According to r²SCAN+U, NiIr$_2$O$_6$ in P4$_2$/mnm has a DOS at E$_F$ with SOC of 0.39 per eV per atom.
At the DFT (r2SCAN) level, Hf$_3$GaCN in P$\bar{3}$m1 shows a DOS at E$_F$ with SOC of 0.31 per eV per atom.
At the DFT (r2SCAN) level, Ni$_2$RhPt$_5$ in Pbam shows a DOS at E$_F$ with SOC of 1.29 per eV per atom and a cohesive energy including spin-orbit coupling of 5.09 eV atom⁻¹.
At the r²SCAN+rVV10 level, Zr$_2$S$_2$IBr in Pmm2 shows a DOS at E$_F$ with SOC of 0.36 per eV per atom.
At the DFT (r2SCAN) level, ThPdP$_2$ in I$\bar{4}$m2 shows a DOS at E$_F$ with SOC of 0.27 per eV per atom.
At the DFT (r2SCAN) level, EuPaN$_2$ in R$\bar{3}$m shows a DOS at E$_F$ with SOC of 0.39 per eV per atom.
At the DFT (r2SCAN) level, HfPd$_7$As$_2$ in I4/mmm shows a DOS at E$_F$ with SOC of 0.47 per eV per atom.
According to DFT (r2SCAN), SrIrAl$_4$ in Pmma has a DOS at E$_F$ with SOC of 0.29 per eV per atom.
According to DFT (r2SCAN), Y$_4$PtAl$_3$ in Pmm2 has a DOS at E$_F$ with SOC of 0.61 per eV per atom and a cohesive energy including spin-orbit coupling of 4.71 eV atom⁻¹.
According to DFT (r2SCAN), HfZr$_2$Zn$_6$ in P6/mmm has a DOS at E$_F$ with SOC of 0.66 per eV per atom and a cohesive energy including spin-orbit coupling of 3.22 eV atom⁻¹.
At the DFT (r2SCAN) level, LaAu6Al3 in P1 shows a DOS at E$_F$ with SOC of 0.31 per eV per atom.
At the DFT (r2SCAN) level, TaRhPtZn in I$\bar{4}$m2 shows a DOS at E$_F$ with SOC of 0.19 per eV per atom and a cohesive energy including spin-orbit coupling of 5.52 eV atom⁻¹.
At the DFT (r2SCAN) level, Ba$_7$RhAu$_3$ in Cm shows a DOS at E$_F$ with SOC of 0.62 per eV per atom.
According to DFT (r2SCAN), NiPtGa in Pnma has a DOS at E$_F$ with SOC of 0.49 per eV per atom.
At the DFT (r2SCAN) level, Zr$_3$CBi in Cmmm shows a DOS at E$_F$ with SOC of 0.63 per eV per atom.
According to DFT (r2SCAN), PtCu$_3$Zn$_6$ in P2$_1$/m has a DOS at E$_F$ with SOC of 0.25 per eV per atom and a cohesive energy including spin-orbit coupling of 2.75 eV atom⁻¹.
At the DFT (r2SCAN) level, Ta2NiB3 in Fmmm shows a DOS at E$_F$ with SOC of 0.15 per eV per atom and a cohesive energy including spin-orbit coupling of 7.03 eV atom⁻¹.
At the DFT (r2SCAN) level, La$_2$Pt$_2$Sn in P4/mbm shows a DOS at E$_F$ with SOC of 0.50 per eV per atom.
According to DFT (r2SCAN), Hf$_6$IrN$_4$ in Cmcm has a DOS at E$_F$ with SOC of 0.33 per eV per atom and a cohesive energy including spin-orbit coupling of 7.21 eV atom⁻¹.
According to DFT (r2SCAN), Ta$_5$Mo$_4$Au in P4/mmm has a DOS at E$_F$ with SOC of 0.84 per eV per atom.
According to r²SCAN+rVV10, K$_3$Np$_2$ZrS$_6$ in C2/m has a DOS at E$_F$ with SOC of 0.30 per eV per atom.
According to r²SCAN+rVV10, Y3In2Te6 in C2/m has a DOS at E$_F$ with SOC of 0.37 per eV per atom.
At the DFT (r2SCAN) level, NiPt$_3$Ga in Cmcm shows a DOS at E$_F$ with SOC of 0.59 per eV per atom.
According to DFT (r2SCAN), La$_2$Rh$_4$PtGe$_3$ in P$\bar{4}$m2 has a DOS at E$_F$ with SOC of 0.57 per eV per atom.